Computed values

formula & space group & method & shear modulus μ [GPa] & Young's modulus E [GPa] & Poisson ratio & crystal density [g/cm3] & bulk modulus under hydrostatic loading [GPa] & universal anisotropy index A^U & measured \\
\hline
hexagonal Sb5 Sm3 Ti1 & P6₃/mcm & r2SCAN+rVV10 & 38.2 & 97.5 & 0.28 & 7.92 & 72.8 & 0.11 & - \\
orthorhombic Cu2 F6 Mg1 & Pnnm & r2SCAN & 30.5 & 77.9 & 0.28 & 4.13 & 51.5 & 0.94 & - \\
tetragonal Ag2 Ba1 F2 Sr1 Te2 & P4mm & r2SCAN & 20.0 & 52.8 & 0.32 & 6.37 & 47.6 & 0.61 & - \\
orthorhombic Al1 Ba1 Rh1 & Pnma & r2SCAN & 16.5 & 42.1 & 0.27 & 5.73 & 30.0 & 0.97 & - \\
tetragonal In1 Rh2 V1 & P4/mmm & r2SCAN & 79.5 & 210 & 0.32 & 10.2 & 194 & 0.50 & - \\
triclinic Ag1 Bi2 Cl8 & P1̄ & r2SCAN+rVV10 & 3.9 & 10.5 & 0.35 & 4.07 & 9.4 & 4.4 & - \\
monoclinic Se4 Sn2 Zn1 & C2 & r2SCAN+rVV10 & 13.4 & 35.1 & 0.31 & 5.14 & 27.5 & 2.4 & - \\
hexagonal Bi4 La1 Rh6 & P6̄m2 & r2SCAN & 28.2 & 79.3 & 0.40 & 12 & 139 & 0.25 & - \\
hexagonal Ca5 Si7 & P6̄2m & r2SCAN & 35.9 & 90.3 & 0.26 & 2.45 & 62.0 & 0.26 & - \\
tetragonal Ag5 Sc1 Y4 & P4/mmm & r2SCAN & 30.8 & 81.2 & 0.32 & 6.78 & 75.0 & 0.16 & - \\
orthorhombic Co1 Sc3 Zn1 & Fmmm & r2SCAN & 24.5 & 66.4 & 0.35 & 4.65 & 75.0 & 4.4 & - \\
Ho5NiPb3 & P63/mcm & r2SCAN & 37.2 & 93.7 & 0.26 & 10.6 & 63.8 & 0.13 & - \\
marcasite-type iron diphosphide & Pnnm & r2SCAN & 170 & 392 & 0.15 & 5.18 & 185 & 0.45 & density 5.07 g/cm³ (X-ray) \\
orthorhombic Ag3 Ba4 Cu1 & Pmm2 & r2SCAN & 10.4 & 27.0 & 0.30 & 5.47 & 21.3 & 0.62 & - \\
orthorhombic Co1 Ni2 V1 & Amm2 & r2SCAN & 104 & 270 & 0.30 & 8.66 & 219 & 0.25 & - \\
rhombohedral Br6 Ce1 Na2 & R3̄ & r2SCAN+rVV10 & 6.9 & 17.5 & 0.28 & 3.88 & 12.8 & 0.75 & - \\
post-perovskite CaRhO₃ & - & r2SCAN & 84.5 & 218 & 0.29 & 5.72 & 172 & 0.50 & - \\
orthorhombic Ba2 Ga1 In1 O5 & Cmc2₁ & r2SCAN & 34.6 & 90.9 & 0.31 & 6.25 & 79.9 & 2.2 & - \\
TiAgAl2 & P4/mmm & r2SCAN & 65.6 & 166 & 0.27 & 5.46 & 119 & 0.46 & - \\
tetragonal Ag1 Cu2 P1 Se4 & I4̄2m & r2SCAN & 19.7 & 53.7 & 0.36 & 5.55 & 63.9 & 0.77 & - \\
monoclinic C₁₁H₁₁FO₂ & P2₁ & r2SCAN+rVV10 & 5.6 & 14.6 & 0.31 & 1.52 & 12.4 & 0.81 & - \\
orthorhombic Ga1 Rh1 S3 & Pnma & r2SCAN & 23.7 & 60.6 & 0.28 & 4.27 & 43.0 & 2.0 & - \\
tetragonal Al2 Ir3 Mn1 & P4/mmm & r2SCAN & 128 & 326 & 0.27 & 13.9 & 238 & 0.12 & - \\
cubic Mo2 O4 Zn1 & Fd3̄m & r2SCAN+U & 41.9 & 116 & 0.39 & 6.34 & 170 & 0.06 & - \\